Simulation summary

With GGA-PBEsol, we obtain for random substitution of copper by phosphorus in Cu (Fm-3m, no. 225) (c = 2.9/100 per lattice site) a d_min(P–P) of 2.93 angstrom, a d_min(P–Cu) of 2.34 angstrom and a d_min(Cu–Cu) of 2.46 angstrom.

Calculations on ZrO2:Sc,V (9.38 and 9.38 cat%, respectively) in the monoclinic P21/c phase (cell and ions relaxed to zero stress, single Zr26Sc3V3O64 SQS cell) with HSE (remark: not checked against measurements) yield a shortest pseudocubic lattice parameter of 5.116 angstrom, a bpc (apc ≤ bpc ≤ cpc) of 5.137 angstrom and a longest pseudocubic axis of 5.353 angstrom.

Calculations on S_W substitutional impurity in unsupported Janus monolayer WSSe with 2H structure with HSE (remark: not checked against measurements) yield a formation energy when neutral (from α-S and bcc W) of 6.19 eV.

Calculations on the reaction O-H* + O-AlMeCl* → (O)2AlCl* + CH4 (later ligand exchange; following O-H* + AlMe2Cl → O-AlMeCl* + CH4; the grafted Al is bonded to one O and one OH of the surface) on a-InGaZnO4 surface, OH coverage 6.9 nm⁻² (periodic surface cell, 1.16 nm²) with transition-state theory on HSE06-D3(BJ)//r2SCAN+rVV10 (remark: r2SCAN+rVV10 missed its lab check on barriers; one patch of a glass that a learned potential made) yield a log10(k/s⁻¹) at 100 °C of -3.2, a log10(k/s⁻¹) at 200 °C of 0.3, a log10(k/s⁻¹) at 300 °C of 2.6 and a log10(k/s⁻¹) at 400 °C of 4.3.

Calculations on a free-standing 0.62 nm thick (100) film of Ag (Fm-3m) (3 atomic layers, 300 K, current along [001]) with PBEsol on rescaled r2SCAN geometries (remark: not checked against measurements) yield a ballistic conductance per unit width of 7.32 G₀/nm, a specific ballistic conductance Gb/A of 0.933 ×10¹⁵ S/m², a specific ballistic conductance (G/A) divided by its bulk value of 1.07 and an electrical conductivity normalized to the bulk value for the same constant relaxation time of 0.951.

Calculations on CH3CH2CH2CH on the Al/Rh-terminated (110) surface of RhAl with optB88-vdW//rev-vdW-DF2 (remark: the same calculation in rev-vdW-DF2 missed its lab check) yield an energy of formation from CH4(g) and H2(g) of 2.97 eV.

With transition-state theory on rev-vdW-DF2//r2SCAN+rVV10, we obtain for the reaction [C2H3O2]* + Ru(tmm)(CO)3 → [C2H3O2]Ru(tmm)(CO)2* + CO (Ru(tmm)(CO)3 = tricarbonyl(trimethylenemethane)ruthenium) at a full inhibitor layer of acetic acid (bound by AcOH + OH* → C2H3O2* + H2O; 3.4 per nm²), less one molecule per cell, on W native oxide, modeled as a-WO3 with 4.1 OH/nm² (1.46 nm² slab cell, gas phase at 10 Pa) (remark: not checked against measurements; an unconfirmed saddle; one patch of a glass that a learned potential made; with estimated vibrations) a log10 of the rate constant from the adsorbed state in s⁻¹ at 250 °C of -6.0.

Calculations on the gas-phase reaction Al(N(CH3)2)(CH3)2 → Al(CH3)2 + N(CH3)2 with a collision-limit estimate on PBE0-D3(BJ) with Lindemann falloff (remark: not checked against measurements) yield a log10 of the upper limit to the rate constant in s⁻¹ at 300 °C in 100 Pa of N2 of -14.7.

Calculations on the isolated neutral Li–Te diatomic system (lab energies for Li on stationary Te, classical scattering off the repulsive wall of the lowest electronic state found) with scalar-relativistic r2SCAN (remark: not checked against measurements) yield a nuclear stopping cross section at 105 eV of 23.4 eV Å², a nuclear stopping cross section at 316 eV of 37.2 eV Å², a nuclear stopping cross section at 1054 eV of 51.7 eV Å² and a nuclear stopping cross section at 3163 eV of 61.7 eV Å².

With optB88-vdW//r2SCAN+rVV10, we obtain for the reaction O-H* + HfCp2Cl2 → O-Hf(C5H5)Cl2* + CpH (HfCp2Cl2 = dichlorobis(cyclopentadienyl)hafnium) on OH-covered Cu2O(100) (5.6 bridging OH per nm²), a model for native Cu oxide (simulation cell cross-section 1.43 nm²) (remark: not checked against measurements) an adsorbed-product state energy with respect to the isolated reactants of -0.76 eV, a reaction energy from the separated reactants to the separated products of -0.82 eV and a reaction energy between isolated reactants and isolated products, surface annealed of -1.04 eV.

Calculations on the gas-phase dissociative ionization e⁻ + BMe2(NHMe) → BMe(NHMe) + CH3⁺ + 2 e⁻ with PBE0-D3(BJ)//ωB97X-D3(BJ) (remark: not checked against measurements) yield a thermodynamic threshold (T = 0 K) of 14.24 eV.

With r2SCAN+rVV10, we obtain for a freestanding (-111)-oriented monoclinic Hf0.5Zr0.5O2 (P21/c) thin film with a thickness of 6 cation layers (Hf/Zr/Hf/Zr plane sequence, bare faces) (remark: this method missed its lab check) a bulk-referenced out-of-plane strain between cation planes 1 and 2 (labeled from the surface, two-face average) of 0.5 %, a bulk-referenced out-of-plane strain between cation planes 2 and 3 (labeled from the surface, two-face average) of 0.1 % and a bulk-referenced out-of-plane strain between cation planes 3 and 4 (labeled from the surface, two-face average) of 0.1 %.

With transition-state theory on r2SCAN+rVV10 (no better than guessing on published processes), we obtain for the initial uptake of MoO2Cl2 after the inhibitor aniline (100 Pa; a layer with a one-molecule gap in each cell wherever it stays) on bare Mo(110) versus AlN(0001), with NH2 on three in four of the top Al atoms and NH3 on the rest (precursor at 10 Pa) (remark: this method missed its lab check on sticking probabilities; first steps on ideal surfaces, not a film's selectivity; the limits are for a further step that takes 1 s or no time; this approach missed its lab check on selectivity; uptake on AlN is rough; uptake on Mo(110) may be too high) a log10 uptake-rate ratio, Mo(110) over AlN, at 250 °C (lower bound) of 2.1, a log10 uptake-rate ratio, Mo(110) over AlN, at 400 °C (lower bound) of 2.9, a log10 uptake-rate ratio, Mo(110) over AlN, at 550 °C (lower bound) of 3.4, a log10(uptake rate on Mo(110) / uptake rate on AlN) at 250 °C, upper limit of 5.4, a log10(uptake rate on Mo(110) / uptake rate on AlN) at 400 °C, upper limit of 5.5 and a log10(uptake rate on Mo(110) / uptake rate on AlN) at 550 °C, upper limit of 5.5.

Calculations on SiCl2N(CH3)2 adsorbed on Si-terminated ZrSi2(021) (axes c < a < b) with rev-vdW-DF2 yield a net Bader charge of the adsorbate of -0.29 e, a work-function difference between the surface with and without the adsorbate, one adsorbate per 0.92 nm² of -0.48 eV and a highest harmonic vibrational frequency of the adsorbate of 3035 cm-1.

Calculations on zinc-doped GaAs (F-43m) with a dopant concentration of 8.1×10²⁰ atoms/cm³ (3.7% of the gallium replaced) (periodically repeated neutral dopants, lattice constants fixed at the undoped r2SCAN values) with r²SCAN (remark: not checked against measurements) yield a computed band gap change due to dopant-induced lattice strain alone of 0.011 eV.

With PBE0-D3(BJ), we obtain for gaseous SbCl2(NHtBu) a shortest Sb-Cl distance, centre to ligand of 2.348 angstrom, a largest Sb-Cl separation between central Sb and a ligand Cl of 2.389 angstrom, a r(Sb-N) between the central atom and the ligand of 1.987 angstrom, a q_IAO of the central Sb of 1.10 e and a QTAIM atomic charge q(Sb) at the central atom of 1.62 e.

Calculations on the reaction [C5H7O2]* + Mo(C6H6)2 → [C5H7O2]Mo(C6H6)* + C6H6 at a full inhibitor layer of acetylacetone (enol) (bound by Hacac → C5H7O2* + ½ H2; 3.4 per nm²), less one molecule per cell, on bare TiN(100) (1.78 nm² cell, gas at 10 Pa) with transition-state theory on optB88-vdW//r2SCAN+rVV10 (remark: not checked against measurements; a structure isn't fully relaxed; from a constrained structure, not a true saddle; its electronic state is in doubt; the top may be a constrained point on the way into the layer; with estimated vibrations) yield a log10 of the site-normalized net reaction rate in s⁻¹ at 150 °C, with competing channels neglected of -12.3, a log10 of the site-normalized net reaction rate in s⁻¹ at 250 °C, with competing channels neglected of -10.0 and a log10 of the site-normalized net reaction rate in s⁻¹ at 350 °C, with competing channels neglected of -8.3.

With ωB97M-V//ωB97X-D3(BJ), we obtain for the gas-phase reaction Hf(CH3O)3Cp + HOSiH2OSiH2OH → Hf(OSiH2OSiH2OH)(CH3O)2Cp + CH3OH (second reactant: a molecular model of a pair of neighbouring silanols; surface modeled: silica) (remark: not checked against measurements; the new group bends back onto the metal, which a surface may not allow) an enthalpy change of the reaction at 298 K of -47.6 kJ/mol, a reaction free energy ΔG at 100 °C and 1 bar of -22.5 kJ/mol, a reaction free energy ΔG at 200 °C and 1 bar of -16.7 kJ/mol, a reaction free energy ΔG at 300 °C and 1 bar of -11.1 kJ/mol and a reaction free energy ΔG at 400 °C and 1 bar of -5.6 kJ/mol.

With r²SCAN, we obtain for SiC (P63mc) (4H polytype, in uniaxial strain normal to (0001), lateral lattice held) an interatomic distance of the most elongated Si-C neighbor pair at 0% strain in tension of 1.894 angstrom, an interatomic distance of the most elongated Si-C neighbor pair at 1.2% strain in tension of 1.912 angstrom, an interatomic distance of the most elongated Si-C neighbor pair at 3% strain in tension of 1.941 angstrom, an interatomic distance of the most elongated Si-C neighbor pair at 6% strain in tension of 1.996 angstrom, an interatomic distance of the most elongated Si-C neighbor pair at 9% strain in tension of 2.061 angstrom and an interatomic distance of the most elongated Si-C neighbor pair at 12% strain in tension of 2.139 angstrom.

Calculations on the gas-phase dissociation GeCl2(OMe) → GeCl(OMe) + Cl with r2SCAN-D4//ωB97X-D3(BJ) (remark: not checked against measurements) yield a bond dissociation energy at 0 K of 2.05 eV.

With rev-vdW-DF2, we obtain for the reaction Mo((CH3)3CN)2(N(CH3)2)2(g) + 6 HCHO(g) → Mo(s) + 4 C2H2(g) + 4 HCN(g) + 6 CO(g) + 15 H2(g) (remark: this method missed its lab check, putting depositions too far uphill) an electronic reaction energy ΔEr of 22.83 eV, a Gibbs free energy of reaction at 200 °C and 1 bar partial pressure of each gas of 4.87 eV, a Gibbs free energy of reaction at 300 °C and 1 bar partial pressure of each gas of 1.88 eV and a Gibbs free energy of reaction at 400 °C and 1 bar partial pressure of each gas of -1.15 eV.

With ωB97X-D3(BJ), we obtain for the gas-phase formation of Ga(CH3)2Cl and SiCl3CH3 from Ga(CH3)3 and SiCl4 via ligand exchange a Ga–C interatomic distance for the bond that reacts in the first reactant of 1.97 angstrom, a Mayer bond order (MBO) of the reactive Ga–C bond in the first reactant of 1.03, a first reactant's Hirshfeld charge on gallium of 0.52 e, a length of the silicon–chlorine bond that reacts in the second reactant of 2.02 angstrom, a MBO(Si–Cl) for the reacting bond in the second reactant of 1.25 and a Hirshfeld charge on Si in the second reactant of 0.34 e.

With PBEsol ΔSCF on r2SCAN+rVV10 geometries, we obtain for a surface Al atom (bonded to 2 F and 2 O, and to Cl of the adsorbate; 0.1 Å below the adsorbate-free surface's top heavy atom) beside intact adsorbed BCl3 on amorphous Al2O3 with 7.2 F per nm² (coverage 0.90 per nm²) (remark: its lab check passed, but had no case like this; one small patch, and a learned potential made the glass; the surface is metastable, as it has a lower form; partly dissociated, with a bond stretched by over 18%; at best metastable, as a reacted form is lower; a bond of the surface opens) an Al 2p3/2 CLS relative to the substrate component of 0.10 eV.

With r2SCAN+rVV10, we obtain for atomic Cl adsorbed on bare tetragonal SrTiO3(001), SrO-ended (surface coverage 0.83 /nm²) (remark: the real surface's reconstruction is left out) a net Bader charge of the adsorbate of -0.73 e, a vacuum energy level shift on adsorption of 0.99 eV and an unsigned net spin moment of the adsorbate by Hirshfeld population analysis of 0.17 μ_B.